First-principles data

- GeO$_4$Zr [C2/c], Sn atom occupying a Zr lattice site, 1 in every 4 substituted: r2SCAN cell length a 6.877 Å, length of lattice vector b 10.63 Å, unit-cell parameter c 4.862 Å, mean dopant-site bond length (CN = 8) 2.202 Å, relative change in volume per atom -0.237 %